Crystal  Space group  Case  Theory  Magnetic moment [μ_B/atom]
MnTi2Se4  #12  UUD spin structure  WC  0.16
Fe5Pt4Ni  Pmmm  +3.6% biaxial strain in the (001) plane  DFT-HSE06  1.88